DFT results

According to DFT-PBEsol, S_O (2-fold site) in HgO6PdRh2 in No. 65 (1 in 18) has a DOS within ~0.4 eV of EF of 0.626 states/eV per atom.